DFT results

Q: What does r²SCAN+rVV10 give for the triclinic CsTl$_{3}$Sn$_{4}$S$_{6}$ ($\bar{1}$11) surface [P$\bar{1}$, #2]?
A: The surface formation energy is 0.30 J m-2.

Task: estimate the r²SCAN+DMFT at 600 K with a fixed double counting result for tetragonal Ta$_{7}$Fe$_{17}$Ga$_{8}$ [I4mm, #107] (double counting: fixed, bands: r2scan, kelvin: 600) (remark: sensitive to the assumed scattering).
Answer: thermoelectric power factor S²σ of the paramagnetic phase at 600 K from DMFT 9.3 μW/(cm K²)